Computed values

Within DFT-PBEsol, a two-dimensional (2D) nanosheet of ReSSe (remark: without LO-TO splitting) is found to have a highest-frequency Γ mode without LO–TO splitting of 380 cm^-1.
Within GW (G0W0@PBE), SiSn (space group P-6m2) is found to have a computed min. direct gap of 0.530 eV.